Calculated properties

At the Boltzmann equation in the hybrid HSE06 level, orthorhombic ordered Sc3.5In1.5N (space group Cmmm, #65) (remark: without scattering by electrons; metallic, and in good metals electrons carry most of the heat; the lattice part leaves out scattering by electrons, so may be too high) shows a ratio of the best direction's lattice thermal conductivity to the worst's at 300 K by the Boltzmann equation in HSE06 of 2.10, a lattice thermal conductivity in its worst direction at 300 K by the Boltzmann equation in HSE06 of 4.46 W/(m K) and a mean lattice thermal conductivity in HSE06 at 300 K of 7.6 W/(m K).
At the Boltzmann equation in the hybrid HSE06 level, GaAlO2 (space group R-3m) shows a ratio of the best direction's lattice thermal conductivity to the worst's at 300 K by the Boltzmann equation in HSE06 of 1.89, a lattice thermal conductivity in its worst direction at 300 K by the Boltzmann equation in HSE06 of 23.37 W/(m K), a mean width of the phonons, as a share of their frequency, in HSE06 at 300 K of 1.1 % and a mean lattice thermal conductivity at 300 K by the Boltzmann equation in HSE06 of 37.24 W/(m K).
According to Boltzmann equation in the hybrid HSE06, chalcopyrite ZnGeP2 (space group I-42d) has a ratio of the best direction's lattice thermal conductivity to the worst's at 300 K by the Boltzmann equation in HSE06 of 1.05, a lattice thermal conductivity in its worst direction at 300 K by the Boltzmann equation in HSE06 of 40.09 W/(m K), a mean width of the phonons, as a share of their frequency, in HSE06 at 300 K of 0.7 % and a mean lattice thermal conductivity at 300 K by the Boltzmann equation in HSE06 of 40.70 W/(m K). When it is measured, the thermal conductivity is 0.35 W/(cm K) (chalcopyrite, single crystal).
At the Boltzmann equation in the hybrid HSE06 level, monoclinic CrRb2O3 (space group C2/c, #15) (remark: without scattering by spins) shows a ratio of the best direction's lattice thermal conductivity to the worst's at 300 K by the Boltzmann equation in HSE06 of 2.77, a lattice thermal conductivity in its worst direction at 300 K by the Boltzmann equation in HSE06 of 0.68 W/(m K) and a mean lattice thermal conductivity in HSE06 at 300 K of 1.12 W/(m K).